Computed values

We ran optB88-vdW//r2SCAN+rVV10 on the reaction O-[C3H9Si]* + AlEt3 → O-AlEt2* + [C3H9Si]Et (AlEt3 = triethylaluminium) at a full inhibitor layer of (dimethylamino)trimethylsilane (bound by SiMe3(NMe2) + H* → SiC3H9* + C2H7N; 0.7 per nm²) on methyl-functionalized amorphous SiO<sub>2</sub> (model of SiOCH) with 2.8 Si-CH<sub>3</sub>/nm² and 1.4 OH/nm² (1.45 nm² supercell) (remark: not checked against measurements; one patch of a glass that a learned potential made; the slab may have a lower form) and found that its transition-state level, with the zero of energy at the separated reactants is 0.67 eV, its transition-state energy relative to the adsorbed state is 1.59 eV, its ΔE<sub>rxn</sub> (separated reactants → adsorbed products) is -1.27 eV and its energy of the separated products relative to the separated reactants is -0.74 eV.